amorphous InGaZnO4 with a low mass density of 5.53 g cm⁻³, O atom (bonded to 2 In and 2 Zn; 2.88 Å from the defect) at interstitial H (charge -1; as H on metal; nearest metals Ga at 1.6 Å, Zn at 1.7 Å, Ga at 3.1 Å, Ga at 3.1 Å and Ga at 3.1 Å) / r2SCAN meta-GGA (remark: such values missed their lab check; a learned potential made the glass; usually not the lowest form at this charge) / quadrupole coupling C_Q of ¹⁷O 2.09 MHz / field-gradient asymmetry η 0.77